r2SCAN run on La2Ni2AsP (space group P-6m2) finished: electronic density of states near the Fermi level (within about 0.2 eV) = 0.402 states/eV per atom
r2SCAN+SOC run on Y6Ga2Al (space group No. 189), point defect Va(Y)^0 (11-fold site), 27-atom cell, from the pure elements (remark: doubtful: it includes the strain energy of another functional's geometry) finished: ΔE_f = 1.95 eV
PBEsol run on MnFe2Al3, thin film exposing the (101) face, about 8 Å thick ({310} on the underlying cubic axes), with Ga for the outermost Al finished: electronic density of states near the Fermi level (within about 0.2 eV) = 1.088 states/eV per atom, largest single-site spin moment (m_max) = 2.781 μ_B
HISS run on Mo2N3 (space group No. 8), (010) face, 4.3 Å film finished: calculated band gap E_g = 0.52 eV
PBEsol run on Ta5Nb3C8 (space group No. 166), point defect Hf(Nb) (site 2 of 2), 16.7% Hf finished: electronic density of states near the Fermi level (within about 0.4 eV) = 0.322 states/eV per atom
revTPSS run on BeCdHgS3 (space group No. 156) finished: calculated band gap E_g = 0.98 eV
optB88-vdW run on Ti4Zr2C5 (space group No. 12), point defect Na(Zr), 1 in 6 (remark: doubtful: it includes the strain energy of another functional's geometry) finished: ΔE_sub = 3.82 eV
HSE06 run on HfPdCu (space group No. 107), (110) face, 9.5 Å film finished: calculated band gap E_g = 0.00 eV
r2SCAN run on Al4Ti3C6 (space group No. 166), point defect Va(C)^0 (next to 3 Al and 3 Ti), 52-atom cell, from the pure elements finished: ΔE_f = 0.89 eV
optPBE-vdW run on L10 AuCu, point defect Cr(Au), 1 in 16 (remark: doubtful) finished: net spin magnetisation per cell = 3.973 μ_B
LDA run on Pb4S3Se (space group No. 42), point defect S(Pb)^0 (next to 5 S and 1 Se), 32-atom cell (remark: doubtful: the moment doesn't fit the electron count, so bands are partly filled on this k-mesh) finished: net spin magnetisation per cell = 1.655 μ_B, largest single-site spin moment (m_max) = 0.713 μ_B
PET-OMat-S (machine-learned potential) run on MoPtPdNi (space group No. 99) (remark: without LO-TO splitting) finished: highest phonon wavenumber at q = 0 (without LO–TO splitting) = 250 1/cm
PBEsol run on Re3SnS4Te4 (space group No. 160) finished: electronic density of states near the Fermi level (within about 0.4 eV) = 0.408 states/eV per atom
HSE06 run on NbCr (space group Pm-3m) (remark: doubtful: it includes the strain energy of another functional's geometry) finished: formation enthalpy = 0.54 eV/atom
r2SCAN run on YNi4Ga2Al (space group No. 166), (11-20) face, 10.0 Å film finished: electron work function = 4.37 eV
OFR2 run on WRu3Ge4 (space group No. 146), point defect Ge(W)^0, 32-atom cell finished: electronic density of states near the Fermi level (within about 0.4 eV) = 0.550 states/eV per atom
r2SCAN run on Sc6AgTe2 (space group No. 189), (10-10) face, 6.7 Å film finished: mean nearest-neighbor separation = 2.880 Å, film thickness measured between the outermost atomic centers = 4.776 Å, minimum interatomic distance = 2.759 Å
PBEsol run on Ti6CuAl5 (space group No. 65), point defect Nb(Ti) (next to 6 Al, 2 Cu and 4 Ti), 1 in 18 finished: electronic density of states near the Fermi level (within about 0.4 eV) = 0.879 states/eV per atom
r2SCAN+rVV10 run on Mo2S3Te (space group No. 25), point defect Va(Mo)^0 (site 1 of 4), 24-atom cell finished: average outward relaxation of the first-neighbor shell around the defect = -0.120 Å, displacement d_max of the most displaced host atom = 0.337 Å
r2SCAN run on NbTi5C6 (space group No. 164), point defect Va(C)^0 (site 2 of 3), 48-atom cell finished: average outward relaxation of the first-neighbor shell around the defect = 0.081 Å, displacement d_max of the most displaced host atom = 0.088 Å
r2SCAN+SOC run on Fr2ScAgCl6 (space group Fm-3m) (remark: doubtful: it includes the strain energy of another functional's geometry) finished: formation enthalpy = -2.08 eV/atom
PBEsol run on HfRu3C (space group Pm-3m) finished: electronic density of states near the Fermi level (within about 0.4 eV) = 0.320 states/eV per atom
rVV10 run on Mo2Se3Te (space group No. 6), point defect In(Mo) (next to 2 Mo, 5 Se and 1 Te), 1 in 8 finished: ΔE_sub = 1.52 eV
SevenNet-0 (machine-learned potential) run on Ba2HgAsSb (space group No. 2), point defect Va(Ba)^0 (8-fold site), 30-atom cell, from the pure elements finished: ΔE_f = 3.26 eV
PBEsol run on ZrPtSe2Te2 (space group No. 164), vanadium dopant on a platinum site, 1 in 4 finished: electronic density of states near the Fermi level (within about 0.4 eV) = 0.395 states/eV per atom, net spin magnetisation per cell = 0.000 μ_B, largest single-site spin moment (m_max) = 0.000 μ_B
PBEsol run on In4Ga4As5Sb3 (space group Amm2) finished: calculated ε(lowest unoccupied) − ε(highest occupied) = 0.000 eV
r2SCAN+rVV10 run on MnFe3PdNi (space group No. 6) finished: electronic density of states near the Fermi level (within about 0.4 eV) = 0.655 states/eV per atom, electron spin polarization in an energy window around E_F = -59.35 %
HISS+SOC run on HgTl4S2 (space group No. 2), (100) face, 3.9 Å film finished: CBM depth below vacuum = 3.18 eV
PBEsol run on FePd2Cu (space group No. 139), (100) face, 3.9 Å film finished: electronic density of states near the Fermi level (within about 0.2 eV) = 1.009 states/eV per atom, electron spin polarization in an energy window around E_F = -66.91 %, largest single-site spin moment (m_max) = 3.259 μ_B
PBEsol run on SrPt4ZnSb (space group No. 2), point defect Pt(i)^0, 42-atom cell, from the pure elements finished: ΔE_f = 2.52 eV
r2SCAN run on AgAl (space group No. 123), (110) face, 10.1 Å film finished: electron work function = 4.38 eV
PBEsol+SOC run on Cu2Sn3, (0001) film, about 13 Å thick, with Al for the outermost Sn (remark: doubtful) finished: electronic density of states near the Fermi level (within about 0.2 eV) = 0.517 states/eV per atom